Calculated properties

r2SCAN-D4//ωB97X-D3(BJ) predicts that the gas-phase oxidative addition Rh(acac)(cod) + SiH2Cl2 → Rh(SiH2Cl)(acac)(cod)Cl (acac: acetylacetonate, cod: 1,5-cyclooctadiene) (remark: the same calculation in ωB97M-V missed its lab check on activation energies; a lower saddle may exist) has an activation enthalpy at 298 K relative to the separated reactants on the singlet surface of 63.0 kJ/mol.
DD-r2SCAN gives the Na-N pair (NaMg–NO) in MgO (in its lowest form at each charge) (remark: not checked against measurements) a relaxation volume in charge state 0 of 8.1 Å^3.
HSE06 predicts that Ti interstitial migration in quartz-type GeO2 (path: the lowest for long-range travel along one line, charge +4) (remark: a rival form or path lies close; not checked against measurements) has a lowest principal value of the elastic dipole difference, saddle point minus orientation-averaged ground state (positive = expansive) of -3.8 eV, a ΔP2 (ΔP1 ≤ ΔP2 ≤ ΔP3), principal values of the saddle-point elastic dipole minus the orientation-averaged ground-state dipole, positive = expansive of 1.2 eV and a ΔP_max, largest principal elastic dipole of the transition state after subtracting the orientation-averaged ground-state dipole (positive for dilatation of the crystal) of 5.4 eV.
r2SCAN+rVV10//rev-vdW-DF2 predicts that Rh(CH2CHCH2)(CO)2* → Rh(CH2CHCH2)(CO)* + CO* on Al/Rh-terminated RhAl(110) with 15.8 Rh/nm² preadsorbed (1.01 nm² cell) (remark: the same calculation in rev-vdW-DF2 missed its lab check on clean surfaces' barriers) has a transition-state energy relative to the gas-phase reactant of -4.07 eV and a TS energy shift, covered minus clean surface, gas-referenced of -1.01 eV.
optB88-vdW//rev-vdW-DF2 predicts that SiH3CH3* → SiH2CH3* + H* on Si-terminated C54-TiSi2(111) with 17.6 Ti/nm² preadsorbed (1.36 nm² cell) (remark: the same calculation in rev-vdW-DF2 missed its lab check on clean surfaces' barriers; the program warned about an electronic state) has a transition-state energy relative to the gas-phase reactant of -2.08 eV.
HISS gives C_O near the a-Al2O3/a-InGaZnO4 interface (1.2 Å into the amorphous InGaZnO4 from interface 1) (remark: one site in one model; one charge is only metastable; a nearby site is lower; a lower state of another sort isn't counted; includes a wider rearrangement of the stack; an unsure charge correction; its depth differs with its charge; the same calculation in HSE06 missed its lab check) a trap energy ET − EV for the +6/+5 transition, with respect to the a-InGaZnO4 valence band of 5.00 eV.
r2SCAN gives an O atom (bonded to 1 In and 2 Ga; 3.54 Å from the defect) at interstitial H (charge -1; as a hydroxyl; nearest metals Ga at 2.3 Å, Zn at 2.6 Å, In at 2.7 Å, Ga at 2.7 Å and Ga at 3.0 Å) in amorphous In-Ga-Zn oxide (In:Ga:Zn = 3:2:1) (remark: not checked against measurements; a learned potential made the glass; it may ionize in a larger cell; metals trap two of the electrons, and in HSE06 such forms are almost never as stable as charge +1; without the cell's charged background, about 0.2 eV higher per unit of positive charge; with the core hole its sign may differ) an O 1s binding energy shift in the initial-state approximation, relative to the O mean in the pristine film of 0.21 eV and a defect-induced initial-state shift in the O 1s binding energy of the same atom of 0.33 eV.
LAK on r2SCAN geometries predicts that a Ga atom (bonded to 4 O; 2.31 Å from the defect) at an O vacancy with one H 5.5 Å away (charge +1; as H on metal; the missing O was bonded to 1 In and 2 Ga; the metals nearest to the vacant site are Ga at 1.8 Å, Ga at 2.1 Å, In at 2.3 Å, Ga at 2.8 Å and Ga at 3.3 Å) in In-Ga-Zn oxide (amorphous, 2:3:1 metal atomic ratio) (remark: such values missed their lab check; a learned potential made the glass) has a ⁷¹Ga quadrupole coupling C_Q (eQV_zz/h) of 13.9 MHz.
r2SCAN on HSE06 geometries predicts that an Ag atom occupying a Si lattice site (AgSi) in beta-Si3N4 (charge -2, spin 1/2, about Cs symmetry) has a total silver spin population of 0.39 electrons, a total nitrogen spin population of 0.57 electrons and a total silicon spin population of 0.03 electrons.
HSE06 + transition-state theory with r2SCAN prefactors gives interstitial oxygen in amorphous indium zinc oxide (In:Zn = 1:1) (mean over sites) (remark: a learned potential made the glass; not checked against measurements; it may sooner change its charge at most sites; a lower hop is often missed) a log10 of the O-O bond-switching rate per second to another O pair over the lowest barrier, charge 0, T = 100 °C of -7.5, a log10 of the O-O bond-switching rate per second to another O pair over the lowest barrier, charge 0, T = 250 °C of -1.6 and a log10 of the O-O bond-switching rate per second to another O pair over the lowest barrier, charge 0, T = 400 °C of 1.7.
r2SCAN gives an H atom (neighbours In at 1.80 Å (which has 4 O), Zn at 1.85 Å (3 O); nearest O at 2.80 and 2.81 Å) at an O vacancy holding one H (charge 0; as H on metal; the missing O was bonded to 2 In and 1 Zn; nearest metals Zn at 1.8 Å, In at 1.8 Å, In at 3.3 Å, Ga at 3.5 Å and In at 3.5 Å) in In-Ga-Zn oxide (amorphous, 4:2:3 metal atomic ratio) (remark: not checked against measurements; a learned potential made the glass; it may ionize in a larger cell; this form is never the stable one in HSE06) a ¹H a_iso of 21.9 MHz, a ¹H HFCC (smallest-magnitude principal component) of 21.1 MHz, an intermediate-magnitude principal value of the ¹H hyperfine tensor of 21.5 MHz and a ¹H hyperfine coupling tensor principal component (largest in magnitude) of 23.2 MHz.
RPBE//rev-vdW-DF2 gives adsorbed CH3CH2CHCH2 on Ir(100) (remark: the same calculation in rev-vdW-DF2 missed its lab check) an Ead (negative = bound) of -0.60 eV and a ΔEf [CH4(g)/H2(g) reference] of 3.23 eV.